Simulation summary

Zr₈Co₂IrPt (space group P422, #89), 1:1 superlattice | r²SCAN | volume per atom: 19 Å³ per atom
AlSbGa₂Se₄Te₂ (space group R3m, #160), 2:2 superlattice | HSE06+D3 | volume per atom: 27 Å³ per atom
TiTe (space group P-6m2) | PET-MAD-S 1.6 (machine-learned potential) | formation enthalpy: -0.7 eV/atom
BaSrSe₄Te₂ (space group P4̄, #81), 1:1 superlattice | HSEsol | theoretical bandgap energy: 1.8 eV
CuAl₅ (space group P4/mmm, #123) | PET-MAD-S 1.6 (machine-learned potential) | volume per atom: 15 Å³ per atom
Ga3P2As (space group I-4m2) | LDA (remark: doubtful: it includes the strain energy of another functional's geometry) | formation enthalpy: -0.4 eV/atom
Sc₂InAlN₄ (space group Pm, #6) | HSE06+BSE | reflectance (589 nm): 20.42 % | 589 nm refractive index: 2.649
TaSe₂, nanosheet, parallel bilayer, Se-on-Se stacking | LDA | workfunction: 5.0 eV
Sc₃CuPt (space group P2/c, #13), 2:2 superlattice | r²SCAN+SOC | volume per atom: 20 Å³ per atom
NaScS₂ (space group P3m1, #156) | mBJ | hole eff. mass (directional harmonic avg.): 0.697 m_e
KNaTe (space group P4/nmm) | PBEsol | c44: 9.29 GPa | maximum zone-centre phonon frequency ω_max of the modelled cell: 185.5 1/cm | median of the energy distribution of optical transitions: 4.609 eV | VRH Poisson's ratio: 0.270 | longitudinal sound speed in the polycrystalline material: 3.182 km s⁻¹ | S-wave velocity of the polycrystalline material: 1.787 km s⁻¹
CdZn2BiSb (space group P3m1), 1 + 1 superlattice | r²SCAN | electronic density of states near the Fermi level (within about 0.4 eV): 0.277 states/eV per atom
ZrNbGa (space group P4/nmm, #129) | r²SCAN | volume per atom: 19 Å³ per atom
Ir₂Pb₃ (space group P3̄m1, #164) | PET-OMAD-S (machine-learned potential) | bulk modulus: 107 GPa
CaRhGeN (space group P4/nmm, #129) | LDA | formation enthalpy: -0.9 eV/atom
CoNiAlSi₂ (space group P2/m, #10), 1:1 superlattice | v2-sregTM | electronic density of states near the Fermi level (within about 0.4 eV): 0.249 states/eV per atom
LaAgCdP2 (space group P3m1) | PBEsol | volume per atom: 22 Å³ per atom
Ga₂AlInPAs₃ (space group Pmm2, #25), 2:2 superlattice | r²SCAN | volume per atom: 23 Å³ per atom
AlB2-type NbB₂ | r²SCAN | bulk modulus: 296 GPa
BaAuSn (space group Pnma) | vdW-DF-cx | electronic density of states near the Fermi level (within about 0.4 eV): 0.593 states/eV per atom
CsGeClBr₂ (space group P4mm, #99) | TM | hole eff. mass (directional harmonic avg.): 0.074 m_e
CrCo2Ru (space group I-4m2) | PBEsol+DMFT | largest paramagnetic-state d-shell local moment at long times: 0.399 μ_B | maximum equal-time d-shell moment: 2.054 μ_B | ratio of the quasiparticle effective mass to the band mass: 1.532
RhAl₂ (space group Fm3̄m, #225) | RPA@r²SCAN | formation enthalpy: -0.7 eV/atom
Mg2Zn2SSe3 (space group Fmm2), 3 + 3 superlattice | PBEsol | volume per atom: 23 Å³ per atom